Calculated properties

| crystal | symmetry | functional | remark | result | experiment |
|---|---|---|---|---|---|
| CaMn2N2 | Imm2 | DFT-r2SCAN | - | formation energy -0.62 eV per atom | - |
| quadruple perovskite NdCu3Ru4O12 | - | DFT-r2SCAN | 4f moments left out | largest site-resolved magnetic moment 0.83 Bohr magnetons; μ_0M_s 0.23 T; magnitude of the spin polarization at the Fermi level 100 % | - |
| MnFeGe | P-3m1 | DFT-PBE | - | calculated density 8.27 g/cc; decomposition energy (negative if stable) 24 meV per atom; cohesive energy Ec 4.27 eV per atom; density of states at the Fermi level 0.72 per eV per atom | - |
| trigonal tellurium | P3_121 | r2SCAN+rVV10 | - | formation energy 0.00 eV per atom | Te (amorphous): formation enthalpy 2.7 kcal/mol (298 K, relative to crystalline Te) |